Calculated properties

We ran r²SCAN with HSE06 band edges on a ZrRuSi contact to gallium antimonide (100) (remark: this method failed its lab check) and found that its barrier height ΦBn is 0.53 eV and its barrier height ΦBp is 0.01 eV.
When a beryllium contact to aluminum arsenide (110) is calculated with r²SCAN with HSE06 band edges (remark: this method failed a lab check: a barrier's change between two contacts on one III–V crystal; this method failed a lab check: a barrier's change between two nitrides or other such compounds on Si or Ge), the barrier height ΦBn is 0.64 eV and the barrier height ΦBp is 1.35 eV.
When a gadolinium contact to gallium arsenide (100) is calculated with r²SCAN with HSE06 band edges (remark: this method failed a lab check: a barrier's change between two contacts on one III–V crystal; this method failed a lab check: a barrier's change between two nitrides or other such compounds on Si or Ge; 4f levels left out), the barrier height ΦBn is 0.18 eV and the barrier height ΦBp is 1.04 eV. In the lab, Gd on GaAs shows a Schottky barrier for electrons of 0.75 eV (film, 1e+16 carriers per cm³, MOCVD-grown GaAs, metal deposited in UHV, I-V).
We ran r²SCAN+rVV10 with HSE06 band edges on monolayer MoTe2 on PdTe2 (remark: this method failed a lab check: a barrier's change between two contacts, against spectra) and found that its barrier height ΦBn is 0.833 eV and its barrier height ΦBp is 0.542 eV.
We ran r²SCAN with hybrid band edges on the Al0.9Si0.1O1.55/4H-SiC interface (remark: a learned potential made the glass; this method failed a lab check: barrier for electrons) and found that its conduction band offset ΔEc (positive if lower in 4H-SiC) is 1.219 eV.
We ran r²SCAN with HSE06 band edges on an iron tetraboride contact to zinc oxide (10-10) (remark: this method failed its lab check) and found that its barrier height ΦBn is -0.33 eV and its barrier height ΦBp is 2.83 eV.
When a silver contact to InAlAs2(110) is calculated with r²SCAN with HSE06 band edges (remark: this method failed a lab check: a barrier's change between two contacts on one III–V crystal; this method failed a lab check: a barrier's change between two nitrides or other such compounds on Si or Ge), the barrier height ΦBn is 0.69 eV and the barrier height ΦBp is 0.67 eV.
We ran r²SCAN+rVV10 with HSE06 band edges on P63/mmc Zr2InN(0001) on Pca21 CoAsS(010) (remark: this method failed a lab check: a barrier's change between two metals on one substrate) and found that its barrier height ΦBn is 0.63 eV and its barrier height ΦBp is 1.16 eV.
When the ruthenium aluminide (110)/barium oxide (110) interface is calculated with r²SCAN+rVV10 with HSE06 band edges, the barrier height ΦBn is 0.43 eV.
When 1L h-BN supported on AuIn2(111) is calculated with r²SCAN+rVV10 with HSE06 band edges, the barrier height ΦBn is 2.675 eV and the barrier height ΦBp is 2.946 eV.
We ran r²SCAN with HSE06 band edges on a Sr5Ge3 contact to InAlP2(001) (remark: this method failed its lab check) and found that its barrier height ΦBn is 1.03 eV and its barrier height ΦBp is 1.20 eV.
When a dinickel silicide contact to cadmium sulfide (0001) is calculated with r²SCAN with HSE06 band edges (remark: this method failed a lab check: a barrier's change between two contacts on one III–V crystal; this method failed a lab check: a barrier's change between two nitrides or other such compounds on Si or Ge), the barrier height ΦBn is -0.06 eV and the barrier height ΦBp is 2.23 eV.